crystal	space group	case	method	remark	result
interstitial H near the Al2SiO5/GaN(0001) interface	-	2.4 Å into the GaN from interface 2, the N face, (000-1), of GaN against Al2SiO5, bonded to 1 Ga + 1 N at charge +1, bonded to 2 Ga at charge -1	HSE06	one site in one model; a metastable level; this method missed its lab check	position of the vertical 0 → -1 level above the top of the valence band of GaN 3.02 eV; energy gained by relaxing the defect in charge state -1 from the geometry of charge state 0 1.14 eV; position of the vertical -1 → 0 level above the top of the valence band of GaN 0.99 eV; energy gained by relaxing the defect in charge state 0 from the geometry of charge state -1 0.89 eV; mass-weighted structural difference between the equilibrium geometries in charge states 0 and -1 2.3 amu^½ Å
an N vacancy with added F near the interface of h-BN on monolayer MoS2	-	1.8 Å into the h-BN from interface 1	HSE06+D3(BJ)	one site in one model; includes a wider rearrangement of the stack; not checked against measurements	passivation reaction energy (negative = exothermic) with F2 molecules as the reservoir, E_F at mid-gap of monolayer MoS2 -3.79 eV; passivation reaction energy (negative if exothermic) from HF, releasing 1/2 H2 (Fermi level at mid-gap of monolayer MoS2) -0.89 eV
reaction Pt(acac)2(g) + 3/4 Zn(C2H5)2(g) → Pt(s) + 3/4 Zn(g) + 7/4 Hacac(g) + 15/8 C2H4(g) + 1/2 CO(g)	-	Hacac: acetylacetone (enol), acac: acetylacetonate	rev-vdW-DF2	this method missed its lab check, putting depositions too far uphill	reaction energy (electronic) 0.83 eV; reaction free energy at 200 °C with each gas at 1 bar -1.61 eV; reaction free energy at 300 °C with each gas at 1 bar -2.08 eV; reaction free energy at 400 °C with each gas at 1 bar -2.53 eV
clean (-111)-oriented monoclinic HfO2 surface	-	O atom (in C3H5O2; bonded to C, and to Hf of the surface; one of 2 alike) of reacted EtCOOH (split into C3H5O2 (on Hf) and H (on O)), coverage 0.76 per nm²	r2SCAN ΔSCF on r2SCAN+rVV10 geometries	not checked against measurements; other products may be lower	gas-phase-referenced O 1s CLS (EtCOOH, O bonded to C) -0.89 eV; initial-state part of the O 1s shift (relative to O bonded to C in gaseous EtCOOH) 0.89 eV; final-state (screening) part of the O 1s shift (relative to O bonded to C in gaseous EtCOOH) -1.78 eV
a-In–Ga–Zn–O with cation ratio In:Ga:Zn = 2:1:2	-	Zn atom (bonded to 4 O and 1 H; to 4 O without the defect; 2.12 Å from the defect) at an O vacancy with one H 2.1 Å away (charge -1; as H on metal; the missing O was bonded to 3 In and 1 Zn; the metals nearest to the vacant site are Zn at 1.7 Å, In at 1.7 Å, In at 2.1 Å, In at 2.6 Å and Zn at 3.6 Å)	LAK on r2SCAN geometries	such values missed their lab check; a learned potential made the glass; it may ionize in a larger cell; metals trap two of the electrons, and in HSE06 such forms are almost never as stable as charge +1	C_Q(⁶⁷Zn) 19.1 MHz
fcc Cu with Mo at its Σ27 (115)[1-10] symmetric tilt grain boundary	-	substituting for Cu, 3.01 solute atoms per nm²	LAK + Landauer transport	the same calculation in r2SCAN missed its lab check on pure metals' clean boundaries; may depend on the cell's size; may not be converged	additional specific resistance due to the solute 0.389 fΩ m²; areal resistance 0.513 fΩ m²; average reflection probability R 36.6 %; area-normalised Landauer conductance, G/A 0.7141 ×10¹⁵ S/m²
amorphous In-Ga-Zn oxide (In:Ga:Zn = 5:1:3)	-	In atom (bonded to 5 O; 3.57 Å from the defect) at an O vacancy holding one H (charge +1; as H on metal; the missing O was bonded to 4 In; nearest metals In at 2.0 Å, In at 2.0 Å, In at 2.3 Å, In at 3.6 Å and In at 3.6 Å)	HSE06 on r2SCAN geometries	such values missed their lab check, which had only other elements; a learned potential made the glass	¹¹⁵In quadrupolar coupling constant C_Q -356 MHz
amorphous In-Ga-Zn oxide (In:Ga:Zn = 3:2:1)	-	O atom (bonded to 1 In and 2 Ga; 2.38 Å from the defect) at interstitial H (charge -1; as a hydroxyl; nearest metals In at 2.6 Å, Ga at 2.6 Å, In at 2.6 Å, In at 2.6 Å and Ga at 2.9 Å)	LAK on r2SCAN geometries	such values missed their lab check; a learned potential made the glass; it may ionize in a larger cell; metals trap two of the electrons, and in HSE06 such forms are almost never as stable as charge +1	¹⁷O quadrupolar coupling constant C_Q 3.80 MHz
monoclinic P21/c Hf0.5Zr0.5O2 co-doped with Ga (9.38%) and P (9.38%) on the cation sublattice	-	stress-free, one quasi-random Hf13Zr13Ga3P3O64 cell	LDA	not checked against measurements	pseudocubic lattice parameter, shortest axis 5.051 Å; intermediate axis length of the pseudocubic unit cell 5.135 Å; longest pseudocubic axis 5.293 Å
ZnSe	F-43m, #216	Zn-site Na in the core of the 30° Zn-core Shockley partial, Burgers vector 1/6⟨112⟩, line along ⟨110⟩, glide plane (111), core structure: glide set, unreconstructed, one defect per 16.0 Å of line	dielectric-dependent r2SCAN hybrid on r2SCAN geometries	the same calculation in r2SCAN missed its lab check in Si; includes the potential of a charged line, which depends on the cell	segregation energy to the dislocation for charge state -1, sign chosen so that positive means attraction 0.94 eV
an O vacancy near the interface of amorphous Al2O3 on amorphous SiO2	-	0.5 Å into the amorphous SiO2 from interface 1, total charge 0, reaction: the O vacancy + H2 → 2 H on its cations	r2SCAN	one path at one site in one model; only H's modes are counted; not checked against measurements	change in forward barrier height due to zero-point energy, for hydrogen 0.054 eV; change in forward barrier height due to zero-point energy, deuterated 0.038 eV; zero-point vibrational energy correction to the reverse activation barrier, ordinary hydrogen (¹H) -0.097 eV; ZPVE correction to the reverse reaction barrier with D -0.068 eV; zero-point energy contribution to ΔE of reaction, with hydrogen 0.150 eV; ΔE_ZPE (reaction, D) 0.106 eV
monoclinic ZrO2	P21/c	Ga on Zr's site next to a vacancy of O, charge 0, spin 1/2, on the O site with 3 Zr at a mean 2.09 Å, about C1 symmetry, nucleus: Zr with 7 O at 2.06 to 2.29 Å, 3.4 Å from the atom with the most spin	DD-PBE0 on HSE06 geometries	not checked against measurements; this charge is never the stable one	⁹¹Zr quadrupole coupling constant C_Q -28.0 MHz
GaN (wurtzite), Sr content 8.33% and Hf content 8.33% of cation sites	-	stress-free, one quasi-random Ga40Sr4Hf4N48 cell	r2SCAN	not checked against measurements	v_L along c at constant D 6.87 km s⁻¹
bare TiN(100)	-	ordered monolayer of the carboxylic acid C7H5F9O2 (R-COOH → RCOO* + ½ H2, R = 1H,1H,2H,2H-perfluorohexyl), 3.74 molecules per nm², 2 per cell	r2SCAN+rVV10 on rev-vdW-DF2 geometries	not checked against measurements	energy of reaction per attached molecule starting from the unfunctionalised substrate and the gas (negative if downhill) -3.00 eV; work function of the bare surface 2.80 eV
H-terminated Si(111) with 5.2 H per nm² replaced by Br	-	one impact of a neutral 25 eV Ar atom, incident along the normal, on a line that passes 0.73 Å from Br 2.2 Å above the top and 0.72 Å from Si at the top, slab at 0 K, depths below the host's highest atom, negative above it	r2SCAN molecular dynamics	one trajectory, not a mean	projectile kinetic energy E_k at time 39.4 fs 8.23 eV; projectile kinetic energy E_k at time 49.8 fs 6.17 eV; projectile kinetic energy E_k at time 62.9 fs 5.07 eV; projectile kinetic energy E_k at time 76.1 fs 6.18 eV; projectile kinetic energy E_k at time 87.1 fs 6.35 eV; projectile kinetic energy E_k at time 98.1 fs 6.37 eV
P42/nmc tetragonal Hf0.5Zr0.5O2, Tm on 12.5% of cation sites, compensating O vacancies on 3.12% of O sites	-	stress-free, one quasi-random Hf14Zr14Tm4O62 cell	r2SCAN+rVV10	the tetragonal cell is distorted, and is tetragonal only on average	crystallographic density 8.447 g cm⁻³; effective polar optical phonon frequency 245 cm^-1